Simulation summary

HSE06 run on AlAsIn3Sb3 (space group No. 25) finished: computed smallest direct gap = 0.478 eV